First-principles data

crystal; space group; system; theory; remark; result
amorphous In-Ga oxide (In:Ga = 1:2); -; "In atom (bonded to 6 O; 3.80 Å from the defect) at an O vacancy (charge +2; the missing O was bonded to 1 In and 2 Ga; nearest metals Ga at 1.7 Å, Ga at 1.9 Å, In at 2.2 Å, In at 3.2 Å and Ga at 3.5 Å)"; HSE06 on r2SCAN geometries; "such values missed their lab check, which had only other elements; a learned potential made the glass; the sign means little, as η is near 1"; quadrupole coupling C_Q of ¹¹⁵In 179 MHz
Si–Ge bond oxidation in Si(GeH₃)(OH)₂-GeH₃ (SiGe model cluster) by aqueous HO₂⁻; -; microsolvated by 3 additional H2O, c(etchant) = 1 mol/L, oxidation in multiple steps; DLPNO-CCSD(T)/CBS//B3LYP-D4 plus ωB97M-V/SMD solvation; "this method missed its lab check; the change with temperature is unreliable; ωB97M-V's barriers for Ge and SiGe are far above those from measured etch rates"; log10 of the Eyring rate per bond in s⁻¹ (80 °C, 1 mol/L of etchant) 6.7
self-trapped holes (a peroxide at charge +2) in amorphous In-Ga-Zn oxide (In:Ga:Zn = 2:1:1); -; on atoms within a few Å of an O site at the top of the valence band, originally bonded to Zn at 1.92 Å, In at 2.06 Å, In at 2.13 Å, Fermi level at the conduction band minimum, against the perfect film; HSE06; "a learned potential made the glass; not checked against measurements, and a related check on crystals missed; one site in one model"; formation energy (charge +2) 2.86 eV
Co substituting for Ru at the Σ3 (111)[11̄0] symmetric tilt grain boundary in CsCl-type RuAl; -; solute coverage 6.49 atoms/nm²; PBEsol; the functionals differ on the solute's moment; magnetic moment of the Co solute 0.00 μB
fluorine-passivated α-Al₂O₃(0001) with 15.3 fluorine atoms per nm²; -; reaction Al(HCOO)2* + F* + HCOOH(g) → Al(HCOO)3* + HF(g) at a top Al atom (originally bonded to 3 O and 3 F), lateral cell area of 1.37 nm²; RPBE//r2SCAN+rVV10; not checked against measurements; reaction energy of the ligand's uptake 0.60 eV
dehydrated amorphous SiO₂ surface exposing strained silicon atoms and bearing 1.4 free OH groups per square nanometer; -; "N atom (bonded to 2 C and Hf, and to Si of the surface; one of 2 alike) of intact adsorbed HfCp(NMe2)3, areal coverage of 0.69 per square nanometer"; HSE06 ΔSCF on r2SCAN+rVV10 geometries; "its lab check passed, but had no case like this; one small patch, and a learned potential made the glass; the surface is metastable, as it has a lower form; partly dissociated, with a bond stretched by over 18%"; core-level N 1s binding energy (from the vacuum level of the adsorbate-free surface, calibrated to one measured line) 404.98 eV
GaN(0001) with 0.75 ML NH₂ and 0.25 ML NH₃ on the top-layer Ga atoms; -; band of the Ga-N stretch of NH3 bonded to Ga (3 modes per cell), lateral cell size 1.0 nm²; rev-vdW-DF2; the slab has an unscreened polarization field; harmonic wavenumber (intensity-weighted mean) 460 cm-1
product complex of the gas-phase reaction SiCl(CH3)3 + Si(OH)3(Si(OH)3) → Si(CH3)3(Si(OH)3) + SiCl(OH)3; -; "singlet; second reactant: a molecular model of an oxygen vacancy, which is an Si-Si bond; surface modeled: silica"; ωB97X-D3(BJ); -; "entropy at 298 K and 1 bar relative to the separated reactants -170.2 J/(mol K); total Hirshfeld charge on the first reactant's atoms -0.11 e"
HfSiO₄; I4₁/amd; vacancy-hydrogen pair (V(Hf)–Hᵢ), charge -3, C1 symmetry, local vibrational mode: the only one, mainly a stretch of O-H; PBEsol at r2SCAN's lattice; -; harmonic wavenumber 3337 cm-1
Ag_W defect 4.6 Å below the W(100) surface; -; -; rev-vdW-DF2; -; "height of Ag above the clean surface's top atoms -4.66 Å; displacement of Ag from the lattice site 0.02 Å; distance from Ag to the nearest W 2.77 Å; Bader charge of Ag -0.51 e; largest displacement of a host atom 0.05 Å"
SiO₂ film on (11̄00)-oriented 4H-SiC; -; "O atom (bonded to 2 Si at 1.64 to 1.65 Å with an angle of 127°; 5.4 Å into the amorphous SiO2 from the interface) in a stack"; r2SCAN ΔSCF on HSE06 geometries; "atoms' shifts narrowly missed their lab check; one small model of the interface"; core-level O 1s binding-energy shift (relative to the mean line inside the amorphous SiO2) -0.07 eV
(100) surface of Si₀.₅Ge₀.₅ in the 2×1 reconstruction with one Cl at each end of every dimer; -; etch step (*Ge)2(*GeCl)SiCl + HCl(g) → (*Ge)2SiCl2 + *GeHCl (HCl breaking the Si-Ge dimer bond), fourfold-coordinated Si, initially 2.04 Å from Cl and 2.38/2.39/2.46 Å from its Ge neighbors, 2.46 Å bond dissociates, 1.22 nm² simulation cell; rev-vdW-DF2//r2SCAN+rVV10; "not checked against measurements; one random arrangement of the alloy"; "adsorption energy before reaction (negative if bound) -0.16 eV; reaction energy (from the separated reactants to the product) -0.08 eV"
Ta; Im-3m; step along [1-11] on the (110) surface, unreconstructed, one layer high, from the vicinal (3 2 -1) surface with terraces 6.7 Å wide; PBEsol; the same calculation in r2SCAN+rVV10 missed its lab check; "step formation energy per period 535 meV; step formation energy per length 188.3 meV/Å"
loss of one H atom from adsorbed C₂H₆ to the surface, forming C₂H₅* and H*, on Al-terminated CuAl₂(001) (θ phase); -; -; r2SCAN+rVV10//rev-vdW-DF2; not checked against measurements; reaction energy (each species adsorbed separately) 0.33 eV
Zn-doped polar orthorhombic Hf₀.₅Zr₀.₅O₂ (Pca2₁) with Zn on 6.25% of cation sites and charge-compensating vacancies on 3.12% of O sites; -; zero stress, single Hf₁₅Zr₁₅Zn₂O₆₂ SQS, lowest-energy unconstrained switching path found, 32 f.u. reversed; LDA; not checked against measurements; switching barrier 19.6 meV per formula unit
gaseous ZnEt2(py); -; name: diethyl(pyridine)zinc; r2SCAN-D4//ωB97X-D3(BJ); not checked against measurements; "vertical ionization energy 7.36 eV; adiabatic ionization energy 6.59 eV; adiabatic electron affinity 0.57 eV; anion vertical detachment energy 0.83 eV"
Pca2_1 HfO₂ (100) slab in vacuum (6 cation layers); -; polar axis c, 1×2 cell, bare, doped with 1 Al for Hf and 1 interstitial H per 51 Å² cell, dopants in the second cation layer; r2SCAN+rVV10; "not checked against measurements; includes a lasting rearrangement of the host"; "solution energy (taking up corundum and H2O and giving off monoclinic HfO2) -0.365 eV per Al; change on doping in the vacuum-level step (face near the dopants minus far face) 0.24 eV"
Lu-doped polar orthorhombic Hf₀.₅Zr₀.₅O₂ (Pca2₁) with Lu on 6.25% of cation sites and charge-compensating vacancies on 1.56% of O sites; -; no applied stress, Hf₁₅Zr₁₅Lu₂O₆₃ quasirandom supercell (one configuration), homogeneous reversal via polar-spacer layer interchange; PBEsol; "the same calculation in r2SCAN+rVV10 missed its lab check; real films switch at far lower fields"; "intrinsic coercive field from the path's steepest slope (forward) 10.4 MV/cm; intrinsic coercive field from the path's steepest slope (backward) 9.8 MV/cm"
isolated neutral Zr–Au atom pair; -; b = 0 trajectory on the lowest electronic state found, as a function of relative translational energy; scalar-relativistic PBE0; not checked against measurements; "distance of closest approach (at 1000 eV) 0.726 Å; distance of closest approach (at 3000 eV) 0.530 Å"
Al(CH3CH(CH2)CH3)2Cp adsorbed on Al/Co-terminated CoAl(110); -; -; detailed balance with unit sticking on r2SCAN+rVV10//rev-vdW-DF2; "the same calculation in rev-vdW-DF2 missed its lab check on binding energies; the slab's lower magnetic state isn't used"; "log10 of the desorption rate constant in s⁻¹ (200 °C) -17.0; log10 of the desorption rate constant in s⁻¹ (300 °C) -10.4; log10 of the desorption rate constant in s⁻¹ (400 °C) -5.8"
amorphous HfO₂ film surface with an areal OH density of 6.7/nm²; -; "H2O adsorbed on a full inhibitor layer of pyrrole (bound by pyrrole + OH* → C4H4N* + H2O; 3.3 per nm²), lateral cell area: 1.19 nm²"; optB88-vdW//r2SCAN+rVV10; "r2SCAN+rVV10 missed its lab check on layers' densities and losses; one patch of a glass that a learned potential made"; molecular adsorption energy (negative if bound) -1.01 eV
Al; Fm3̄m; Mo_Al-H_i pair, 3.40 Å pair in a 108-site cell, 2 host atoms common to both first shells, H–Al coordination number 4; r2SCAN; not checked against measurements; binding energy (positive if they attract) 0.095 eV
gaseous CoCp2⁺; -; singlet, cation of: bis(cyclopentadienyl)cobalt; ωB97X-D3(BJ); -; "Hirshfeld charge on the Co atom 0.19 e; Hirshfeld charge on each cyclopentadienyl ligand 0.41 e"
gas-phase dissociation CF3COMe → CF3C(O)CH2 + H; -; parent molecule: 1,1,1-trifluoroacetone; B2GP-PLYP-D3(BJ)//ωB97X-D3(BJ); not checked against measurements; bond dissociation energy at 0 K 4.04 eV
In-Ga-Zn oxide (amorphous, 1:3:6 metal atomic ratio); -; "O atom (neighbours Ga at 1.88 Å (which has 4 O), Ga at 1.89 Å (4 O), Ga at 2.30 Å (4 O); 5.26 Å from the defect) at an O vacancy holding one H (charge 0; as H on metal; the missing O was bonded to 1 Ga and 3 Zn; nearest metals Zn at 1.5 Å, Ga at 2.1 Å, Zn at 2.6 Å, Zn at 3.1 Å and Ga at 3.2 Å)"; LAK on r2SCAN geometries; "a learned potential made the glass; this form is never the stable one in HSE06"; "net s spin on the atom (in its PAW sphere) 0.009 electrons; net p spin on the atom (in its PAW sphere) 0.087 electrons"
the gas-phase ligand exchange Ta(CH3)3Cl2 + AlH3 → TaH(CH3)2Cl2 + AlH2(CH3); -; -; PBE0-D3(BJ)//ωB97X-D3(BJ); "not checked against measurements; one step's saddle wasn't found in DFT"; transition-state enthalpy at 298 K (relative to the separated reactants, singlet path, step 2 of 2) -51.3 kJ/mol
ScBr₃; R3̄; -; rev-vdW-DF2; has imaginary modes; shortest Br-Sc distance 2.653 Å
amorphous In-Ga-Zn oxide (In:Ga:Zn = 10:1:1); -; "In atom (bonded to 4 O and 1 H; to 4 O without the defect; 2.28 Å from the defect) at interstitial H (charge -1; as H on metal; nearest metals In at 1.9 Å, In at 2.3 Å, In at 2.9 Å, Ga at 3.1 Å and Ga at 3.4 Å)"; HSE06 on r2SCAN geometries; "such values missed their lab check, which had only other elements; a learned potential made the glass; usually not the lowest form at this charge"; quadrupole coupling C_Q of ¹¹⁵In -166 MHz
bare Ru(0001); -; "(1-ethyl-1,4-cyclohexadiene)(ethylbenzene)ruthenium adsorbed on a full inhibitor layer of acetylacetone (enol) (bound by Hacac → C5H7O2* + ½ H2; 2.5 per nm²), less one molecule per cell,, 1.57 nm² cell, gas at 10 Pa"; transition-state theory on r2SCAN+rVV10; "not checked against measurements; with estimated vibrations"; log10 of the equilibrium fractional coverage by the intact molecule, ignoring reactions (250 °C) -3.7
isolated neutral Cl–Tl atom pair; -; b = 0 trajectory on the lowest electronic state found, as a function of relative translational energy; scalar-relativistic PBE0; not checked against measurements; "distance of closest approach (at 300 eV) 0.858 Å; distance of closest approach (at 1000 eV) 0.619 Å; distance of closest approach (at 3000 eV) 0.4331 Å"
coherent, periodic (111) multilayer of perovskite-phase SrTiO₃ and CaTiO₃; -; alternating 3 and 1 cation planes, zero stress, space group P1; DD-PBE0 on r2SCAN+rVV10 geometries; not checked against measurements; theoretical band gap 3.72 eV
Al2Ti; Cmmm; interstitial Al, with the a axis shorter than b; RPBE; the same calculation in r2SCAN missed its lab check on diffusion in compounds; "migration barrier (along a) 0.05 eV; activation energy of diffusion, formation plus migration (along a, stoichiometric crystal at 300 °C) 3.66 eV; migration barrier (along b) 1.70 eV; activation energy of diffusion, formation plus migration (along b, stoichiometric crystal at 300 °C) 5.30 eV; migration barrier (along c) 0.06 eV; activation energy of diffusion, formation plus migration (along c, stoichiometric crystal at 300 °C) 3.66 eV"